Simulation summary

SnBaS₂ in Pnma was studied in r2SCAN+rVV10 shifted to the HSE06 gap, where its static index of refraction (electronic only) equals 2.53, its ion-clamped dielectric constant equals 6.38, its real part of the complex refractive index at 589 nm equals 2.92, its optical birefringence (λ → ∞) equals 0.060, its double refraction for 589 nm light equals 0.105 and its threshold energy for direct absorption of 1 per micrometer equals 2.04 eV. Within r2SCAN shifted to the HSE06 gap, Ru₄MgSr₁₀O₂₀ in I4/m is found to have a static index of refraction (electronic only) of 2.73, an ion-clamped dielectric constant of 7.45, a real part of the complex refractive index at 589 nm of 1.84, an optical birefringence (λ → ∞) of 0.705, a double refraction for 589 nm light of 0.477 and a threshold energy for direct absorption of 1 per micrometer of 1.16 eV. Within r2SCAN+U shifted to the HSE06 gap, MnGaTaO6 in P42nm is found to have a static index of refraction (electronic only) of 2.33, an ion-clamped dielectric constant of 5.45, a real part of the complex refractive index at 589 nm of 2.45, an optical birefringence (λ → ∞) of 0.125, a double refraction for 589 nm light of 0.128 and a threshold energy for direct absorption of 1 per micrometer of 3.31 eV. Within r2SCAN+rVV10 shifted to the HSE06 gap, Mg₃Rb₂GeAs₄ in C222 is found to have a static index of refraction (electronic only) of 2.73, an ion-clamped dielectric constant of 7.43, a real part of the complex refractive index at 589 nm of 2.74, an optical birefringence (λ → ∞) of 0.108, a double refraction for 589 nm light of 0.272 and a threshold energy for direct absorption of 1 per micrometer of 1.53 eV. Within r2SCAN shifted to the HSE06 gap with spin–orbit coupling, YbCsCl₃ in Pm-3m is found to have a static index of refraction (electronic only) of 1.74, an ion-clamped dielectric constant of 3.04, a real part of the complex refractive index at 589 nm of 1.82, a threshold energy for direct absorption of 1 per micrometer of 2.65 eV, a calculated absorption onset energy minus bandgap of 0.09 eV and a threshold energy for direct absorption of 10 per micrometer of 3.04 eV. C8H12Br2O4 in P21/c was studied in r2SCAN+rVV10 shifted to the HSE06 gap, where its static index of refraction (electronic only) equals 1.65, its ion-clamped dielectric constant equals 2.71, its real part of the complex refractive index at 589 nm equals 1.67, its optical birefringence (λ → ∞) equals 0.102, its double refraction for 589 nm light equals 0.112 and its Abbe's number equals 48. PaCa₂Na₃S₆ in C2/m was studied in r2SCAN shifted to the HSE06 gap, where its static index of refraction (electronic only) equals 2.13, its ion-clamped dielectric constant equals 4.56, its real part of the complex refractive index at 589 nm equals 2.23, its optical birefringence (λ → ∞) equals 0.067, its double refraction for 589 nm light equals 0.080 and its Abbe's number equals 16. SrFeN2 in P-1 was studied in r2SCAN shifted to the HSE06 gap, where its static index of refraction (electronic only) equals 3.48, its ion-clamped dielectric constant equals 12.1, its real part of the complex refractive index at 589 nm equals 3.01, its optical birefringence (λ → ∞) equals 0.925, its double refraction for 589 nm light equals 1.064 and its threshold energy for direct absorption of 1 per micrometer equals 1.10 eV. Within r2SCAN shifted to the HSE06 gap with spin–orbit coupling, K6I5Br in C2/m is found to have a static index of refraction (electronic only) of 1.71, an ion-clamped dielectric constant of 2.92, a real part of the complex refractive index at 589 nm of 1.75, an optical birefringence (λ → ∞) of 0.000, a double refraction for 589 nm light of 0.000 and an Abbe's number of 28. In the lab, MnO2 (pyrolusite, P42/mnm) shows a refractive index of 2.4 (at 589 nm). Within r2SCAN+U shifted to the HSE06 gap, manganese dioxide in Fd-3m is found to have a static index of refraction (electronic only) of 2.47, an ion-clamped dielectric constant of 6.12, a real part of the complex refractive index at 589 nm of 2.65, an Abbe's number of 11, a threshold energy for direct absorption of 1 per micrometer of 3.32 eV and a calculated absorption onset energy minus bandgap of 0.20 eV. C₆H₁₈N₂O₆S₂Zn in C2/c was studied in r2SCAN+rVV10 shifted to the HSE06 gap, where its static index of refraction (electronic only) equals 1.59, its ion-clamped dielectric constant equals 2.52, its real part of the complex refractive index at 589 nm equals 1.60, its optical birefringence (λ → ∞) equals 0.034, its double refraction for 589 nm light equals 0.035 and its Abbe's number equals 57. Within r2SCAN shifted to the HSE06 gap, PaKTeO₆ in P-31c is found to have a static index of refraction (electronic only) of 1.79, an ion-clamped dielectric constant of 3.20, a real part of the complex refractive index at 589 nm of 1.82, an optical birefringence (λ → ∞) of 0.152, a double refraction for 589 nm light of 0.166 and an Abbe's number of 34.